HSE06 gives H3SI (R3m) a calculated Eg of 4.75 eV.